Computed values

Compound  System  Method  Remark  log10 of the surface reaction rate constant relative to the adsorbed state, k in s⁻¹, T = 250 °C
amorphous SiO2 with 4.1 OH per 100 Å² of surface  reaction O-[C8H11O2Si]* + Hf(NMe2)4 → O-Hf(NMe2)3* + [C8H11O2Si]NMe2 (Hf(NMe2)4 = tetrakis(dimethylamido)hafnium) at a full inhibitor layer of trimethoxy(phenyl)silane (bound by SiPh(OMe)3 + H* → SiC8H11O2* + CH4O; 2.1 per nm²), less one molecule per cell,, supercell area 1.45 nm², p_gas = 10 Pa  transition-state theory on HSE06-D3(BJ)//r2SCAN+rVV10  not checked against measurements; from a constrained structure, not a true saddle; one patch of a glass that a learned potential made; the reference layer relaxed to a lower form; the slab has a lower form; with estimated vibrations  -2.1